Q: What does HSE06 on r²SCAN geometries give for substitutional Zn on the Ga site at the Ga-core 30° Shockley partial in GaSb (gallium(III) antimonide) [F-43m, no. 216] (Burgers vector 1/6⟨112⟩, line along ⟨110⟩, glide plane (111), core structure: glide set, with its core atoms paired along the line, one defect per 17.3 Å of line) (remark: not checked against measurements; includes the potential of a charged line, which depends on the cell; an electronic state is unsure)?
A: The charge transition level ε(+1/-1) at the dislocation core, relative to the bulk VBM is 0.31 eV.

Q: What does PBEsol give for the band of the antisymmetric Si-C stretch of CH3 bonded to Si (mixed with the rock of CH3 bonded to Si; the lower in wavenumber of 2 such; one mode per cell) at the reacting site after the step SiMe3Cl → SiMe3* + Cl* on p(2×2) asymmetric-dimer phase of bare Si(100) (cell area 1.2 nm²) (remark: the product may have lower forms)?
A: The ⟨d⟩ of the stretching bonds is 1.879 Å.

Q: What does r2SCAN give for a Ga atom (bonded to 4 O; 3.69 Å from the defect) at an O vacancy holding two H (charge +2; as one H on metal and a hydroxyl; the missing O was bonded to 4 In; nearest metals In at 2.1 Å, In at 2.5 Å, In at 2.6 Å, In at 3.1 Å and In at 3.7 Å) in a-In–Ga–Zn–O with cation ratio In:Ga:Zn = 3:1:1 (remark: such values missed their lab check; a learned potential made the glass; the sign means little, as η is near 1)?
A: The C_Q(⁷¹Ga) is -22.6 MHz and the asymmetry ηQ of the quadrupole coupling tensor is 0.93.

Task: estimate the optB88-vdW//rev-vdW-DF2 result for ring cleavage of surface-bound cyclo[CH(O)CHCHCHCH] to give the open-chain species CHCHCHCHCHO* on Pt(111) (remark: not checked against measurements).
Answer: ΔE of reaction with adsorbates at infinite separation -0.18 eV

Task: estimate the rev-vdW-DF2 result for Mg_6 on single-layer MoSe2 (lowest-lying isomer found, unreacted with the support) (remark: the same calculation in r2SCAN+rVV10 missed its lab check; a larger cell may hold a lower, longer shape; rests on an intact structure that is metastable against reacting with the surface).
Answer: energy gain per atom on clustering of isolated adatoms (positive if clustering is favorable) 0.32 eV, energy cost of splitting off one atom as an isolated adatom 0.35 eV, per-atom energy with the bulk metal as zero 0.70 eV, binding energy per atom relative to free atoms (positive = bound) 0.68 eV, E_4 + E_2 − EN (adsorbed clusters, N the total number of atoms) 0.60 eV and E_3 + E_3 − EN (adsorbed clusters, N the total number of atoms) 0.46 eV

Q: What does r²SCAN molecular dynamics give for the recoil ejection of F from the surface of rearranged form of fluorinated wurtzite ZnO(10-10), with F (outermost F held by 2 F-Zn bonds to the surface, knocked at 25° to the outward normal with a random open azimuth, 6.659 eV recoil, single trajectory, 1.34 nm² slab cell, 0 K)?
A: The sphere-integrated magnetic moment on the F after 7.88 fs is 0.00 μ_B, the sphere-integrated magnetic moment on the F after 15.56 fs is 0.00 μ_B, the sphere-integrated magnetic moment on the F after 26.23 fs is 0.00 μ_B, the sphere-integrated magnetic moment on the F after 39.03 fs is 0.35 μ_B, the sphere-integrated magnetic moment on the F after 53.66 fs is 0.46 μ_B and the sphere-integrated magnetic moment on the F after 71.94 fs is 0.54 μ_B.

Task: estimate the LAK on r²SCAN geometries result for an O atom (bonded to 1 In and 2 Ga at 1.83 to 2.09 Å) in a-In–Ga–Zn–O with cation ratio In:Ga:Zn = 3:2:1 (pristine, quenched model 3) (remark: such values missed their lab check; a learned potential made the glass).
Answer: ¹⁷O quadrupolar coupling constant C_Q 4.07 MHz

Task: estimate the r²SCAN+rVV10 result for W(NtBu)2(NMe2)2 adsorbed on bare TiN(111), ending in Ti (coverage 0.68 per nm², intact) (remark: this method missed its lab check; partly dissociated, with a bond stretched by over 18%; may include a change of the slab's magnetic state; the slab's magnetism is unchecked; the slab's magnetism is probably much exaggerated; at best metastable, as a reacted form is lower in r2SCAN+rVV10).
Answer: binding energy to the surface (negative if bound) -4.78 eV